Calculated properties

Task: estimate the HSE06 result for Si3C (space group P-3m1) (+3% uniaxial strain along [11-20]).
Answer: volume per atom 14.9 Å3/atom